Computed values

ferroelectric orthorhombic HfO2, Zr_Hf-Al_Hf pair by HSE06 hybrid DFT => binding energy Eb (isolated defects minus complex) for EF = Ev + Eg/2 0.02 eV, binding energy Eb (isolated defects minus complex) for n-type limit, EF = Ec -0.40 eV, binding energy Eb (isolated defects minus complex) for neutral defects 0.01 eV